DFT results

compound & symmetry & theory & maximum long-time d-shell magnetic moment in the paramagnetic phase [μ_B] & largest instantaneous d-electron local moment [μ_B] \\
\hline
Ir2Co5 & R-3m & PBEsol+DMFT & 0.817 & 1.642 \\